Computed values

| Compound | Space group | Case | Functional | Remark | Result |
|---|---|---|---|---|---|
| ScNbFeSiGe | Cm | - | GGA-PBEsol | - | volume 15 Å³ per atom |
| tetragonal Ba5Zn4Ga | P4/mmm | (101) face, 11.7 Å film | r²SCAN | - | work function 2.8 eV |
| tetragonal La2YSn | P4/mmm | - | r²SCAN | - | density of states within about 0.4 eV of the Fermi level 1.160 states/eV per atom |
| KLi2Sb | - | (010) film, about 14 Å thick (on the ordered crystal's own axes) | HISS+SOC | - | theoretical band gap 1.7 eV |
| trigonal Pd2TeSe6 | P-31m | (11-20) face, 10.1 Å film | GGA-PBEsol | - | ionization energy 4.8 eV |
| orthorhombic Au3In5Sn | Imm2 | - | GGA-PBEsol | - | density of states within about 0.2 eV of the Fermi level 0.334 states/eV per atom; shear modulus (Hill average) 20.79 GPa; Young's modulus (Hill average) 56.85 GPa; Poisson's ratio (Hill average) 0.367; longitudinal speed of sound in a polycrystal 3.141 km/s; transverse speed of sound in a polycrystal 1.439 km/s |
| HPbOI | Pnma | (010) surface, 10.4 Å film | r²SCAN+rVV10 | doubtful: it includes the strain energy of another functional's geometry | surface energy 0.4 J/m² |
| trigonal InGaGe2Te6 | P312 | - | LDA | - | formation energy -0.1 eV per atom |
| orthorhombic Sr2MnNi3Ge4 | C222 | Zn(Ni) defect (5-fold site), 1 in 9 | GGA-PBEsol | doubtful: it relaxed to a cell whose proportions differ from the given one's by over 8% | substitution energy 0.4 eV |
| orthorhombic Ag11CuSn3Sb | Pmm2 | Ag(i)^{0} defect, 32-atom cell | r²SCAN+D3(BJ)-ATM | - | density of states within about 0.4 eV of the Fermi level 0.238 states/eV per atom |
| orthorhombic BaSrFeO4 | Cmcm | - | r²SCAN | - | density of states within about 0.4 eV of the Fermi level 0.113 states/eV per atom; largest spin moment on one atom 3.230 μB |
| FeCoSi | - | (010) thin film, about 7 Å thick | r²SCAN | doubtful | work function 4.7 eV |
| orthorhombic Sc7InN8 | Pmmm | C(N) defect (site 2 of 5), 1 in 16 | GGA-PBEsol | doubtful | net spin moment of the cell 0.390 μB; largest spin moment on one atom 0.139 μB |
| tetragonal YCuAs2 | I4/mmm | (100) face, 7.7 Å film | HSE | doubtful: it includes the strain energy of another functional's geometry | surface energy 1.2 J/m² |
| tetragonal Lu2MnSe4 | I4_1/amd | Ti(Lu) defect, 1 in 8 | GGA-PBEsol | doubtful | lattice constant a 7.908 Å; lattice constant c 11.15 Å; mean distance from the doped site to its 6 nearest neighbours 2.623 Å; change in volume per atom -2.215 % |
| triclinic Pt5Se6Te4 | P-1 | Pt(Te)^{0} defect (site 1 of 2), 30-atom cell, from the pure elements | r²SCAN+rVV10 | - | formation energy 1.3 eV |